DFT results

* Mg₂CuLaS₄ (Cmcm): DFT (r2SCAN) elastic stiffness C44 25.4 GPa, elastic stiffness C55 41.0 GPa, elastic stiffness C66 38.0 GPa